| Formula | Functional | Remark | Jump rate per path over the step edge to the lower terrace at 25 °C [s⁻¹] | Jump rate per path over the step edge to the lower terrace at 100 °C [s⁻¹] | Jump rate per path over the step edge to the lower terrace at 250 °C [s⁻¹] | Jump rate per path over the step edge to the lower terrace at 400 °C [s⁻¹] |
|---|---|---|---|---|---|---|
| single chromium adatom at an A-type step, with its square microfacet, on Rh(111) | transition-state theory on RPBE with PBEsol's prefactor | the same calculation in r2SCAN+rVV10 missed its lab check on barriers | 240000 | 6.5e+06 | 2.9e+08 | 2.3e+09 |
| isolated Mo adatom at the B-type step (triangular microfacet) on Re(0001) | transition-state theory on PBEsol with r2SCAN+rVV10's prefactor | the same calculation in r2SCAN+rVV10 missed its lab check on barriers | 3.8e-12 | 2.6e-07 | 0.082 | 93 |
| single tungsten adatom at an A-type step, with its square microfacet, on Os(0001) | transition-state theory on PBEsol with r2SCAN+rVV10's prefactor | the same calculation in r2SCAN+rVV10 missed its lab check on barriers | 1.9e-12 | 1.4e-07 | 0.052 | 62 |
| isolated Mo adatom at the B-type step (triangular microfacet) on Mg(0001) | transition-state theory on PBEsol with r2SCAN+rVV10's prefactor | the same calculation in r2SCAN+rVV10 missed its lab check on barriers; the adatom is metastable, as it's lower once it enters or rearranges the surface; functionals disagree on its spin | 1900 | 120000 | 1.4e+07 | 1.9e+08 |
| a single Sn adatom at a close-packed step of Ni(100) | transition-state theory on r2SCAN+rVV10 with RPBE's prefactor | this method missed its lab check on barriers | 0.00014 | 0.25 | 1200 | 140000 |
| Nb/Nb(110), single adatom at a close-packed step | transition-state theory on RPBE with PBEsol's prefactor | the same calculation in r2SCAN+rVV10 missed its lab check on barriers; the slab's magnetism may be an artefact | 5.7e-14 | 8.2e-09 | 0.0061 | 11 |
| isolated W adatom at the B-type step (triangular microfacet) on Ru(0001) | transition-state theory on PBEsol | the same calculation in r2SCAN+rVV10 missed its lab check on barriers; the adatom is metastable, as it's lower once it enters or rearranges the surface | 6.3e-09 | 8.6e-05 | 4.5 | 1800 |
| single Ti adatom at a close-packed step of fcc Co(100) | transition-state theory on RPBE | the same calculation in r2SCAN+rVV10 missed its lab check on barriers | 0.0023 | 2.4 | 6900 | 560000 |